Se on C's site in 4H-SiC (P63mc) (4H polytype, hexagonal (h) C site, charge +2, no free-carrier scattering, 1e20 defects/cm³) was studied in r²SCAN + T-matrix and Boltzmann transport (remark: this method missed its lab check on dopants that give free carriers; the defect's scattering is probably a little low), where its mean phonon relaxation rate due to defect scattering at 2 THz equals 0.57 ns⁻¹, its mean phonon relaxation rate due to defect scattering at 3 THz equals 4.2 ns⁻¹, its mean phonon relaxation rate due to defect scattering at 4 THz equals 29 ns⁻¹, its mean phonon relaxation rate due to defect scattering at 6 THz equals 300 ns⁻¹, its mean phonon relaxation rate due to defect scattering at 8 THz equals 96 ns⁻¹ and its mean phonon relaxation rate due to defect scattering at 12 THz equals 100 ns⁻¹.
Substitutional F in diamond (carbon) (net charge +2, 1 unpaired e⁻, 1E20 defects/cc, free-carrier scattering omitted) was studied in r²SCAN + T-matrix and Boltzmann transport (remark: this method missed its lab check on dopants that give free carriers; leaves out scattering by the defect's spin or reorientation), where its mean phonon relaxation rate due to defect scattering at 4 THz equals 0.68 ns⁻¹, its mean phonon relaxation rate due to defect scattering at 6 THz equals 4.9 ns⁻¹, its mean phonon relaxation rate due to defect scattering at 8 THz equals 79 ns⁻¹, its mean phonon relaxation rate due to defect scattering at 12 THz equals 67 ns⁻¹, its mean phonon relaxation rate due to defect scattering at 16 THz equals 130 ns⁻¹ and its mean phonon relaxation rate due to defect scattering at 24 THz equals 120 ns⁻¹.